DFT results

formula & symmetry & functional & E$_{f}$ [eV per atom] \\
\hline
monoclinic MgCdV$_{2}$O$_{7}$ & C2 & LDA & -2.53 \\
monoclinic Sn$_{3}$Ge$_{4}$C$_{3}$ & Cm & SG4 & 0.50 \\